Computed values

[r2SCAN+rVV10] MnN4H8Cl2 (C2/m): largest on-site spin moment (sphere-integrated) = 4.26 μ_B
[r2SCAN] CoNbRu2 (P4/mmm, No. 123): largest on-site spin moment (sphere-integrated) = 1.44 μ_B
[r2SCAN] Cu4LaO8Sr2 (Cmmm, No. 65): largest on-site spin moment (sphere-integrated) = 0.48 μ_B
[r2SCAN] gadolinium hafnate (C2/m, No. 12): largest on-site spin moment (sphere-integrated) = 6.84 μ_B
[r2SCAN] Co2InZr2 (Cmmm, No. 65): largest on-site spin moment (sphere-integrated) = 1.19 μ_B
[r2SCAN+rVV10] Ba2MnAs2 (Ibam): largest on-site spin moment (sphere-integrated) = 4.03 μ_B
[r2SCAN] AgF6MgPd (C2/c, No. 15): largest on-site spin moment (sphere-integrated) = 0.65 μ_B
[r2SCAN+U] La2MoO5 (I4/m, No. 87): largest on-site spin moment (sphere-integrated) = 0.38 μ_B
[r2SCAN] Al2Au8V (Cm, No. 8): largest on-site spin moment (sphere-integrated) = 2.43 μ_B
[r2SCAN+U+rVV10] Cl12Mo2W (P-31m, No. 162): largest on-site spin moment (sphere-integrated) = 2.12 μ_B
[r2SCAN] ScTi2 (Cmcm, No. 63): largest on-site spin moment (sphere-integrated) = 0.66 μ_B, ΔE (lowest non-altermagnetic order minus lowest altermagnetic order) = -8.1 meV per magnetic atom
[r2SCAN] AlMoV2 (P4/mmm, No. 123): largest on-site spin moment (sphere-integrated) = 1.16 μ_B, ΔE (lowest non-altermagnetic order minus lowest altermagnetic order) = -32 meV per magnetic atom